Computed values

formula, symmetry, method, remark, calculated exciton binding energy Eb accounted for in the optical band gap [eV]
InGaTe3, "Cc, #9", the Wannier-Mott model (on r2SCAN's masses and permittivity), by the Wannier-Mott model, 0.02